DFT results

PBEsol on HSE06 geometries run on 4H-carborundum, Pd_Si center, at the h site of the Si sublattice in 4H, 0 charge state, total spin 1, near-Cs symmetry (remark: the ground state is unsure) finished: net spin on all the C atoms = 1.18 electrons, net spin on all the Pd atoms = 0.55 electrons, net spin on all the Si atoms = 0.28 electrons